r²SCAN+U and HSE06 run on alluaudite-type AgMn3(H2AsO4)(AsO4)2 finished: static dielectric constant = 16.1
PBEsol + spin-orbit coupling run on Ca2Pt2Cd intermetallic (Immm, no. 71) finished: phonon energy below which half of the resistivity at 77 K lies = 9.3 meV
DFT (r2SCAN) run on calcium zirconium oxide Ca2ZrO4 (Pbam, no. 55), at 300 K finished: cubic forces at classical thermal displacements percent of harmonic = 16, four phonon percent of heat carrying phonons scattering = 6, tunnelling percent of conductivity = 5
HSE06 + spin-orbit coupling run on As2Te5 (C2/m, no. 12) finished: undoped Seebeck coefficient with scattering by density of states (300 K) = 14 μV/K, undoped Seebeck coefficient with scattering by density of states (600 K) = -2 μV/K, undoped Seebeck coefficient with scattering by density of states (900 K) = -19 μV/K